Simulation summary

crystal; system; theory; remark; ¹⁷O quadrupolar coupling constant C_Q [MHz]; asymmetry parameter of the nuclear quadrupole interaction
amorphous InGaZnO4 of low density (4.75 g/cm³); "O atom (neighbours Zn at 1.86 Å (which has 3 O), Zn at 1.90 Å (4 O), In at 2.16 Å (6 O); 2.95 Å from the defect) at an O vacancy holding one H (charge -1; as H on metal; the missing O was bonded to 1 In and 2 Ga; nearest metals Ga at 1.6 Å, Ga at 1.8 Å, In at 2.3 Å, Zn at 3.2 Å and Zn at 3.2 Å)"; HSE06 on r2SCAN geometries; "such values missed their lab check; a learned potential made the glass; metals trap two of the electrons, and in HSE06 such forms are almost never as stable as charge +1"; -2.21; 0.71